Simulation summary

When the (001) surface of CaFe3O5 in Cmcm (ending in CaO over O, from the bulk band edges) is calculated with r²SCAN+U, the E<sub>vac</sub> − E<sub>CBM</sub> is 1.88 eV. When the (110) surface of AlF3 in Pm-3m (ending in half a plane of F over AlF, from the bulk band edges) is calculated with HSE06 hybrid DFT, the E<sub>vac</sub> − E<sub>CBM</sub> is 4.07 eV. When the (110) surface of Cu2Al2SeS3 in C2 (ending in S over Al, from the bulk band edges) is calculated with HSE06 hybrid DFT, the E<sub>vac</sub> − E<sub>CBM</sub> is 3.33 eV. When the (1-10) C<sub>18</sub>H<sub>28</sub>Cl<sub>4</sub>N<sub>4</sub>O<sub>10</sub>S<sub>2</sub>Zn surface in No. 2 (terminated by H (out of CHS) over H (out of CH), H, C (out of CH), CH (out of COH), a half layer of H, N, H (out of CH), Cl, C (out of CH), a half layer of H, O (out of COH), H, Cl, O, H (out of CH), H, CH<sub>2</sub>, C (out of CH), CH, H, CS (out of CHS) and C<sub>2</sub>O<sub>2</sub>, from the bulk band edges) is calculated with HSE06 hybrid DFT, the E<sub>vac</sub> − E<sub>CBM</sub> is 1.31 eV. We ran HSE06 hybrid DFT on the (001) surface of CaGe4O9 in C2 (ending in O over GeO2 and Ge, from the bulk band edges) and found that its E<sub>vac</sub> − E<sub>CBM</sub> is 4.20 eV. When the (010) SrCa<sub>3</sub>IrO<sub>6</sub> surface in No. 5 (terminated by Ca<sub>2</sub>O<sub>2</sub> over Ca, from the bulk band edges) is calculated with HSE06 hybrid DFT, the E<sub>vac</sub> − E<sub>CBM</sub> is 2.76 eV. When the (103) surface of AgCuIn2S4 in I-42m (ending in half a plane of Ag over S, from the bulk band edges) is calculated with HSE06 hybrid DFT, the E<sub>vac</sub> − E<sub>CBM</sub> is 4.82 eV. When the (110) K<sub>2</sub>NaMoF<sub>6</sub> surface in No. 225 (terminated by 2 F over K<sub>2</sub>NaMoF<sub>2</sub>, from the bulk band edges) is calculated with HSE06 hybrid DFT, the E<sub>vac</sub> − E<sub>CBM</sub> is 1.20 eV. We ran r2SCAN meta-GGA on the (010) surface of orthorhombic Y2Mo3O12 in Pbcn (ending in 2 O over 2 O, Mo and 2 Mo, from the bulk band edges) and found that its E<sub>vac</sub> − E<sub>CBM</sub> is 5.35 eV. We ran HSE06 hybrid DFT on the (10-10) RbVBr<sub>3</sub> surface in No. 185 (terminated by a half layer of Br over RbVBr, from the bulk band edges) and found that its E<sub>vac</sub> − E<sub>CBM</sub> is 2.06 eV. We ran HSE06 hybrid DFT on the (101) α-ZnP<sub>2</sub> surface in No. 96 (terminated by Zn (out of ZnP) over P (out of ZnP) and P, from the bulk band edges) and found that its E<sub>vac</sub> − E<sub>CBM</sub> is 3.44 eV. When the (211) Na<sub>4</sub>Ga<sub>3</sub>Ge<sub>3</sub>O<sub>12</sub>Br surface in No. 218 (terminated by O (out of NaGaGeO<sub>2</sub>) over a half layer of Na, a half layer of O and GaGe, from the bulk band edges) is calculated with r2SCAN meta-GGA, the E<sub>vac</sub> − E<sub>CBM</sub> is 3.75 eV. When the (0001) Ba<sub>2</sub>CaSi<sub>2</sub>O<sub>6</sub> surface in No. 166 (terminated by Si over Ba, from the bulk band edges) is calculated with r2SCAN meta-GGA, the E<sub>vac</sub> − E<sub>CBM</sub> is 1.51 eV. When the (100) HgCd<sub>2</sub>S<sub>3</sub> surface in No. 36 (terminated by HgS over CdS, from the bulk band edges) is calculated with r²SCAN+rVV10, the E<sub>vac</sub> − E<sub>CBM</sub> is 4.60 eV. We ran r2SCAN meta-GGA on the (110) chalcopyrite ZnSiP<sub>2</sub> surface in No. 122 (terminated by ZnSiP<sub>2</sub> over ZnSiP<sub>2</sub>, from the bulk band edges) and found that its E<sub>vac</sub> − E<sub>CBM</sub> is 4.07 eV. We ran HSE06 hybrid DFT on the (110) MgHg<sub>3</sub>Te<sub>4</sub> surface in No. 215 (terminated by MgHgTe<sub>2</sub> over Hg<sub>2</sub>Te<sub>2</sub>, from the bulk band edges) and found that its E<sub>vac</sub> − E<sub>CBM</sub> is 4.71 eV. When the (001) surface of Sr2La2Cr3MoO12 in C2/m (ending in half a plane of Cr over O, from the bulk band edges) is calculated with r²SCAN+U, the E<sub>vac</sub> − E<sub>CBM</sub> is 2.38 eV. When the (100) surface of SrTeO3 in P21/c (ending in O over Te, from the bulk band edges) is calculated with r2SCAN meta-GGA, the E<sub>vac</sub> − E<sub>CBM</sub> is 1.53 eV. When the (101) surface of Na2LiBe2F7 in P-421m (ending in F (out of 3 F) over Na, 2 F (out of 3 F) and Be, from the bulk band edges) is calculated with HSE06 hybrid DFT, the E<sub>vac</sub> − E<sub>CBM</sub> is 0.77 eV. When the (100) surface of Al2GeO4F2 in Pnma (ending in half a plane of O2F4 over 2 Al, from the bulk band edges) is calculated with HSE06 hybrid DFT, the E<sub>vac</sub> − E<sub>CBM</sub> is 4.84 eV. When the (011) surface of BaSbF5 in Pbcm (ending in F over F, F, F and SbF, from the bulk band edges) is calculated with r2SCAN meta-GGA, the E<sub>vac</sub> − E<sub>CBM</sub> is 1.62 eV. When the (10-10) surface of BaMn2F6 in P-31m (ending in 2 F over Mn, from the bulk band edges) is calculated with r²SCAN+U, the E<sub>vac</sub> − E<sub>CBM</sub> is 2.18 eV. When the (100) Ba<sub>2</sub>Cu<sub>2</sub>ThS<sub>5</sub> surface in No. 12 (terminated by Ba over S, from the bulk band edges) is calculated with HSE06 hybrid DFT, the E<sub>vac</sub> − E<sub>CBM</sub> is 2.72 eV. When the (010) CaCoSi<sub>2</sub>O<sub>6</sub> surface in No. 15 (terminated by a half layer of O over Ca, from the bulk band edges) is calculated with r²SCAN+U, the E<sub>vac</sub> − E<sub>CBM</sub> is 2.78 eV.